Calculated properties

ferroelectric LiNbO3 (R3c), Cd on Li's site by DD-RSH-CAM => distance from the Cd atom to its nearest neighbour, O (charge +1) 2.16 Å, displacement of the Cd atom from the lattice site (charge +1) 0.23 Å, distance from the Cd atom to its nearest neighbour, O (charge 0) 2.17 Å, displacement of the Cd atom from the lattice site (charge 0) 0.18 Å
YAG (yttrium aluminum garnet), cadmium-for-aluminum substitution, on the 16a site with 6 O neighbours at a mean 1.92 Å by DD-RSH-CAM => distance from the Cd atom to its nearest neighbour, O (charge +1) 2.11 Å, displacement of the Cd atom from the lattice site (charge +1) 0.00 Å, distance from the Cd atom to its nearest neighbour, O (charge 0) 2.12 Å, displacement of the Cd atom from the lattice site (charge 0) 0.00 Å, distance from the Cd atom to its nearest neighbour, O (charge -1) 2.21 Å, displacement of the Cd atom from the lattice site (charge -1) 0.00 Å